Computed values

1. Ga₂PdBa₃ [C2/c]: DFT (r2SCAN) resistivity–mean free path product along the worst axis 87.8 ×10⁻¹⁶ Ω m²
2. Pt₅Y₃Si [Imma]: DFT (r2SCAN) resistivity–mean free path product along the worst axis 33.4 ×10⁻¹⁶ Ω m²
3. Pd₂LaSr [Amm2]: DFT (r2SCAN) resistivity–mean free path product along the worst axis 21.9 ×10⁻¹⁶ Ω m²
4. ZnPtCa [P6₃/mmc]: DFT (r2SCAN) resistivity–mean free path product along the worst axis 20.6 ×10⁻¹⁶ Ω m²